Computed values

BaIr2O5 [C2/m] by r²SCAN (remark: the magnetic order is undecided) => total magnetic moment per atom 0.02 Bohr magnetons per atom
Nb2Te5 [P21/m] by r²SCAN => total magnetic moment per atom 0.00 Bohr magnetons per atom
hexagonal Bi5Ta3 [#191] by r²SCAN+rVV10 => total magnetic moment per atom 0.00 Bohr magnetons per atom
tetragonal lead tetrafluoride [#139] by r²SCAN => total magnetic moment per atom 0.00 Bohr magnetons per atom
Ni2InGaO5 [P-1] by r²SCAN+U => total magnetic moment per atom 0.11 Bohr magnetons per atom
monoclinic Ti3CrSe6S2 [#12] by r²SCAN+rVV10 (remark: the magnetic order is undecided) => total magnetic moment per atom 0.00 Bohr magnetons per atom
triclinic V10Ti3O16 [#1] by r²SCAN+U (remark: the magnetic order is undecided) => total magnetic moment per atom 0.00 Bohr magnetons per atom
monoclinic AlTaCu2 [#12] by r²SCAN => total magnetic moment per atom 0.00 Bohr magnetons per atom